First-principles data

Compound & System & Method & Result \\
\hline
gaseous CClBr & name: bromochloromethylene & ωB97M-V//ωB97X-D3(BJ) & proportion of C 2p character in the vertically ionised molecular orbital 35 %; proportion of Br 4p character in the vertically ionised molecular orbital 23 %; proportion of C 2s character in the vertically ionised molecular orbital 22 %; proportion of Cl 3p character in the vertically ionised molecular orbital 17 %; r$_{rms}$ (ionized orbital, vertical ionization) 1.7 Å \\
gaseous SiMe3F & name: fluorotrimethylsilane & ωB97M-V//ωB97X-D3(BJ) & proportion of C 2p character in the vertically ionised molecular orbital 66 %; proportion of Si 3p character in the vertically ionised molecular orbital 12 %; proportion of H 1s character in the vertically ionised molecular orbital 8 %; proportion of F 2p character in the vertically ionised molecular orbital 7 %; r$_{rms}$ (ionized orbital, vertical ionization) 1.9 Å \\
gaseous BH2Ph & name: phenylborane & ωB97M-V//ωB97X-D3(BJ) & proportion of C 2p character in the vertically ionised molecular orbital 98 %; r$_{rms}$ (ionized orbital, vertical ionization) 1.8 Å \\
gaseous TiCpH3 & name: (cyclopentadienyl)trihydridotitanium & ωB97M-V//ωB97X-D3(BJ) & proportion of C 2p character in the vertically ionised molecular orbital 76 %; proportion of Ti 3d character in the vertically ionised molecular orbital 21 %; r$_{rms}$ (ionized orbital, vertical ionization) 1.7 Å \\